Computed values

With optB88-vdW//rev-vdW-DF2, we obtain for O3 adsorbed on Ru(0001) precovered with 2.9 PF3 per nm² (1.02 nm² cell) (remark: the same calculation in rev-vdW-DF2 missed its lab check on clean surfaces; an adsorbed state may be short-lived; only a state on top of the layer, and a chemisorbed one may have been missed; it may split as it lands) an energy of adsorption (negative = exothermic) of -0.19 eV. Calculations on Mg_Ga at the Ga core of the 30° Shockley partial dislocation in gallium monophosphide (F-43m) (Burgers vector 1/6⟨112⟩, line along ⟨110⟩, glide plane (111), core structure: glide set, with its core atoms paired along the line, one defect per 15.4 Å of line) with HSE06 on r²SCAN geometries (remark: the same calculation in r2SCAN missed its lab check in Si; includes the potential of a charged line, which depends on the cell) yield a defect–dislocation interaction energy at defect charge q = -1, with attraction counted as positive of 0.23 eV. Calculations on the band of the symmetric N-H stretch of weakly hydrogen-bonded NH2 bonded to Al (6 modes per cell) at the reacting site before the step N-H* + MoO2Cl2 → N-MoO2Cl* + HCl on AlN(10-10) with all Al on-top sites singly occupied by NH2 and all N on-top sites by H (0.9 nm² supercell) with r²SCAN+rVV10 (remark: not checked against measurements) yield an IR band intensity per simulation cell (electric field along the surface normal) of 1.6 km/mol. Calculations on a Hf–Si defect pair (Hf_Si–Si_N) in beta-trisilicon tetranitride (lowest formation energy configuration for each q) with HSE06 hybrid DFT (remark: the pair may not be bound; the supercell may bias an open shell's anisotropy; not checked against measurements) yield a defect level E(-1/-2) − Ev, hydrostatic strain with ΔV/V₀ = -1.5% of 4.651 eV, a defect level E(-1/-2) − Ev, hydrostatic strain with ΔV/V₀ = +1.5% of 4.638 eV, a defect level E(-1/-2) − Ev, (001) biaxial strain of -2% of 4.690 eV, a defect level E(-1/-2) − Ev, (001) biaxial strain of +2% of 4.564 eV, a CTL (-1/-2) from the valence band edge at -1% strain, [100] uniaxial loading, most favourable orientation of 4.637 eV and a CTL (-1/-2) from the valence band edge at +1% strain, [100] uniaxial loading, most favourable orientation of 4.630 eV. With LAK on r²SCAN geometries, we obtain for a Zn atom (bonded to 3 O and 1 H; to 4 O without the defect; 1.67 Å from the defect) at interstitial H (charge -1; as H on metal; nearest metals Zn at 1.6 Å, Zn at 1.7 Å, Ga at 2.8 Å, Ga at 3.3 Å and Zn at 3.4 Å) in amorphous Ga-Zn oxide (Ga:Zn = 1:1) (remark: such values missed their lab check; a learned potential made the glass; usually not the lowest form at this charge; includes a lasting rearrangement of the glass; the sign means little, as η is near 1) an electric quadrupole interaction constant C_Q(⁶⁷Zn) of 20.8 MHz. Calculations on an ordered monolayer of the alcohol C8H18O (R-OH → RO* + ½ H2, R = octyl) on pristine Ir(111) (3.93 molecules per square nanometre, with 1 in the computational cell) with rev-vdW-DF2 (remark: this kind of calculation missed its lab check; such changes were mostly too negative) yield a work function shift ΔΦ on coating of -1.24 eV. With HSE06 on r²SCAN+rVV10 geometries, we obtain for rocksalt-structured Al0.75Sc0.25N with 4.17% of its cation sites taken by Zn and 4.17% by Si (fully relaxed Al32Sc12Si2Zn2N48 supercell, one special quasi-random structure) (remark: not checked against measurements) a valence-band maximum relative to that of the wurtzite phase, aligned at the anions of 0.86 eV and a conduction-band offset relative to the wurtzite phase, aligned at the anions of -0.48 eV. Calculations on a Re dopant on an In site (Re_In) in bixbyite indium sesquioxide (In site, CN = 6 (O), d_avg = 2.18 Å, M = 2 μB (q = +2), 3 μB (q = +1), metastable at q = +2) with DD-r²SCAN (remark: the host also self-traps holes; from an extrapolated curve; such barriers missed their lab check, and real ones can be far lower) yield a classical hole-capture energy barrier from the crossing of the configuration-coordinate curves, initial charge +1 of 0.39 eV. Calculations on an ordered monolayer of the carboxylic acid C7H6O2 (R-COOH → RCOO* + H*, R = phenyl, H* on a surface anion) on pristine RuO2(110) (3.4 molecules per square nanometre, with 2 in the computational cell) with rev-vdW-DF2 (remark: r2SCAN+rVV10's magnetism here may be an artefact; without spin, though the layer may be magnetic) yield a ⟨N_bonds⟩ (molecule–surface) of 1.5 per molecule and an average distance from the adsorbate's O to the surface Ru atoms it is bonded to of 2.07 Å. With HSE06 ΔSCF on r²SCAN+rVV10 geometries, we obtain for a Cl atom (bonded to H and 3 F) of intact adsorbed ClF3 on Si0.5Ge0.5(100) with every Si–Ge dimer saturated by OH (on Si) and H (on Ge), adjacent dimers in a row oppositely oriented (adsorbed at an areal density of 0.82/nm²) (remark: one random arrangement of the alloy; at best metastable, as a reacted form is lower; less sure, as electrons probably drifted into a level that the hole pulls down) a Cl 2p3/2 binding energy (referenced to the vacuum level of the adsorbate-free surface, calibrated to one measured line) of 206.89 eV. With r2SCAN meta-GGA, we obtain for an O atom (bonded to 4 In; 3.77 Å from the defect) (the higher in coupling of 2 such) at an O vacancy with one H 4.3 Å away (charge -1; as H on metal; the missing O was bonded to 2 In and 1 Ga; the metals nearest to the vacant site are In at 1.8 Å, In at 2.0 Å, In at 2.2 Å, In at 2.3 Å and In at 3.8 Å) in amorphous In-Ga-O with In:Ga = 2:1 (remark: such values missed their lab check; a learned potential made the glass; it may ionize in a larger cell; metals trap two of the electrons, and in HSE06 such forms are almost never as stable as charge +1) a ¹⁷O QCC (C_Q) of 1.50 MHz and an asymmetry parameter of the nuclear quadrupole interaction of 0.78. With transition-state theory with Eckart tunneling on PW6B95-D3(BJ)//ωB97X-D3(BJ), we obtain for the gas-phase abstraction Rh(MeCp)(chd) + NH2 → Rh(cyclo[C(CH2)CHCHCHCH])(chd) + NH3 (chd: 1,3-cyclohexadiene) (remark: not checked against measurements) a log10 of the high-pressure-limit rate constant (cm³ molecule⁻¹ s⁻¹) at 100 °C of -15.2, a log10 of the high-pressure-limit rate constant (cm³ molecule⁻¹ s⁻¹) at 200 °C of -15.0, a log10 of the high-pressure-limit rate constant (cm³ molecule⁻¹ s⁻¹) at 300 °C of -14.7 and a log10 of the high-pressure-limit rate constant (cm³ molecule⁻¹ s⁻¹) at 400 °C of -14.6. Calculations on the removal of one surface atom as CCl4(g) on H-covered 4H-SiC(0001) face (H:Si = 1:1 in the top layer) after 6.1 H per nm² are replaced by Cl (surface unit cell of 0.98 nm²) with RPBE//r²SCAN+rVV10 (remark: not checked against measurements; an upper bound; on the hexagonally stacked one of this polytype's two terraces) yield a ΔE_rem (minimum over sites found, any ligands supplied by the surface) of 12.41 eV. With r²SCAN with a full core hole, we obtain for the mean spectrum of 8 random O atoms in glassy Ga2O3 (undefected host, quenched structure no. 5, broadening width 1 eV, energies corrected to reproduce the experimental peak in ZnO) (remark: not checked against measurements; a learned potential made the glass) a σ_peak (O K-edge absorption, 1st of 2 peaks) of 1.00 Mb and a peak absorption cross section at the oxygen K edge (2nd peak out of 2) of 0.70 Mb. With DFT (PBEsol), we obtain for the band of the bend of OH bonded to Si (5 modes per cell) at the reacting site before the step O-H* + MoO2Cl2 → O-MoO2Cl* + HCl on OH-terminated Si(111) (one OH per surface Si atom) (1.2 nm² supercell) (remark: not checked against measurements; an idealized termination) an IR band intensity per simulation cell (electric field along the surface normal) of 130 km/mol. Calculations on the reaction Zn(Me-amd)(C2H5)* → Zn(C2H5)* + Me-amd* on Ni(111) (Me-amd: N,N'-dimethylacetamidinate) with harmonic transition-state theory on r²SCAN+rVV10//rev-vdW-DF2 (remark: the same calculation in rev-vdW-DF2 missed its lab check on barriers; no saddle was found on the path) yield a log₁₀(k_−1/s⁻¹), reverse step, per site with θ = 1 for each reacting adsorbate, T = 300 °C of 9.0 and a log10 of the reactive sticking coefficient at 300 °C of 0.0.